CoNi3Si8 (space group Fmmm), neutral Co-on-Si antisite, 24-atom cell / PBEsol / mean density of states in a window of roughly ±0.4 eV centred on EF 0.353 states/eV per atom / spin polarisation in the vicinity of the Fermi level -16.39 % / total magnetic moment per cell 1.392 μB / largest local spin magnetic moment μ_spin 0.991 μB
Ag6ZnGa (space group P4/mmm), Cd substituting for Ga, 1 in 4 / HSE06 / mean density of states in a window of roughly ±0.4 eV centred on EF 0.254 states/eV per atom